Al2BFe2Y (space group No. 123)
functional: DFT-r2SCAN
Re εr at 633 nm wavelength: 1.7
imaginary permittivity ε″ at 633 nm: 13